Simulation summary

Formula	Case	Method	Remark	Stable charge with the Fermi level at the VBM of Si0.75Ge0.25 [e]	Stable charge with the Fermi level at the CBM of Si0.75Ge0.25 [e]
Se on Si's site near the interface of pseudomorphic Si0.75Ge0.25 on Si(001)	2.1 Å into the Si0.75Ge0.25 from interface 1, site bonded to 4 Si	HSE06	one site in one model; shallow levels aren't counted	2	0.00
V_Ge near the SiO2/Si0.75Ge0.25(110) interface with Si0.75Ge0.25 coherently strained to Si	2.6 Å into the Si0.75Ge0.25 from interface 2, site bonded to 4 Si	HISS	one site in one model; shallow levels aren't counted; includes a wider rearrangement of the stack; the defect moves or rebonds away from this site	0.00	-1